Crystal	Space group	Method	Electronic DOS in a window of about ±0.2 eV centered on the Fermi energy [states/eV per atom]
AuCu2SbO4	P2/m	DFT-PBEsol	0.501